Calculations on a Zn substitutional on Mg (ZnMg) in C1 Mg2 O1 Sc6 (Fm-3m) (1 of 6 replaced) with r²SCAN+SOC yield a density of states N(E) averaged over approximately EF ± 0.4 eV of 0.760 states/eV per atom.
Calculations on a (10-10)-oriented surface of As2 Si1 Ti3 Zr3 (P-62m) (12.0 Å slab) with r²SCAN+SOC yield a density of states N(E) averaged over approximately EF ± 0.2 eV of 0.830 states/eV per atom.
Calculations on a neutral missing Pb atom (VPb) (site 2 of 3) in Mg1 Pb3 S3 Se1 (P1) (32-atom simulation cell, with respect to the elemental phases) with GGA-PBEsol yield an E_f of 2.2 eV.
With r²SCAN, we obtain for Rh substituting for Ir in Y2Ir3Zn (R-3m) (1 in 12) a unit-cell edge length a of 5.499 Å, a lattice parameter c of 12.17 Å, an average distance from the impurity site to the 12 nearest atoms of 2.894 Å and a relative variation of the volume per atom of -0.051 %.
Calculations on a Ta substitutional on Nb (TaNb) in a sheet of hafnium niobium selenide HfNb2Se6 (1 of 6 replaced) with optB88-vdW (remark: doubtful: it includes the strain energy of another functional's geometry) yield a substitution energy of -0.3 eV.
Calculations on SrMg6Al2 intermetallic (P4/mmm) with r²SCAN+rVV10 yield a density of states N(E) averaged over approximately EF ± 0.4 eV of 0.414 states/eV per atom.
Calculations on a B substitutional on O (BO) in N1 O1 Zr6 (P-31c) (1 of 4 replaced) with r²SCAN yield a unit-cell edge length a of 5.686 Å, a lattice parameter c of 10.53 Å, an average distance from the impurity site to the 6 nearest atoms of 2.360 Å and a relative variation of the volume per atom of 1.555 %.
Calculations on a (001)-oriented surface of sanguite (KCuCl3) (8.6 Å slab) with GGA-PBEsol (remark: not the ground state) yield a work function φ of 5.8 eV.
Calculations on a neutral missing Pd atom (VPd) (12-fold site) in calcium yttrium palladium silicide CaYPd5Si2 (P4/mmm) (36 atoms per supercell) with r²SCAN yield a maximum atomic displacement in the host lattice of 0.176 Å.
Calculations on a Hf substitutional on Ta (HfTa) (site 2 of 2) in Ta3Mo8 intermetallic (C2/m) (1 of 9 replaced) with r²SCAN yield a density of states N(E) averaged over approximately EF ± 0.4 eV of 0.477 states/eV per atom.
Calculations on a (001)-oriented surface of gallium phosphide GaP (P42/mnm) (7.7 Å slab) with HSE06 yield a calculated band gap Eg of 2.2 eV. Experimentally, bulk GaP (zinc blende, F-43m) has a band gap of 2.26 eV (indirect).
Calculations on Al1 As1 In3 P3 (Pmm2) with HSE03 yield a calculated largest Eg near the Fermi energy of 1.351 eV and a calculated HOMO-LUMO gap of 1.351 eV.
With HSE06, we obtain for a (11-20)-oriented surface of Co1 O6 Se1 Sr1 (P312) (4.9 Å slab) a calculated band gap Eg of 2.8 eV.
Calculations on BaSr3Ir4 (Pm) with BEEF-vdW yield a V/N of 29 Å³ per atom.
With r²SCAN, we obtain for an As substitutional on Si (AsSi) (site 7 of 10) in Ge1 Si10 Sn1 (Pmm2) (1 of 20 replaced) a unit-cell edge length a of 3.926 Å, a lattice parameter b of 3.944 Å, a lattice parameter c of 16.64 Å, an average distance from the impurity site to the 4 nearest atoms of 2.447 Å and a relative variation of the volume per atom of 0.292 %.
With SevenNet-0 (machine-learned potential), we obtain for Sr substituting for Gd in Gd4Sb3 (I-43d) (1 in 16) a substitution energy of 0.2 eV.
With r²SCAN, we obtain for F1 O4 V1 Zr1 (C2/m) a calculated largest Eg near the Fermi energy of 3.057 eV and a calculated HOMO-LUMO gap of 3.057 eV.
With r²SCAN+rVV10, we obtain for a (100)-oriented surface of Cl1 Ni1 O3 Sr2 (P4/nmm) (7.6 Å slab) an electron affinity χ of 4.8 eV.
With rSCAN, we obtain for the (100) surface of MgCd2Hg2Se5 (I-4m2) (8.6 Å film) an electron affinity χ of 4.6 eV.
Calculations on a Te substitutional on Se (TeSe) (site 2 of 3) in P1 Se3 Sr1 (P21/c) (1 of 24 replaced) with HSE06 yield a substitution energy of 0.6 eV.
Calculations on the copper silver aluminum oxide CuAgAl2O4 (P2/m) with r²SCAN+D4 yield a mixing energy relative to CuAlO2 and AgAlO2 in the R-3m structure of 16.80 meV/atom.
Calculations on a (110)-oriented surface of silver copper fluoride Ag2Cu3F8 (C2/m) (15.3 Å slab) with optPBE-vdW yield a largest local spin magnetic moment μ_spin of 0.696 μ_B.
Calculations on a neutral Xe interstitial in Ca2Ir3AuGe4 (P-4m2) (30-atom cell, from the pure elements) with r²SCAN+SOC (remark: doubtful: it includes the strain energy of another functional's geometry) yield an E_f of 7.5 eV.
Calculations on the europium silver copper germanide EuAgCuGe2 (F222) with PBEsol+U+SOC yield a magnetic moment of 1.4 μ_B/atom.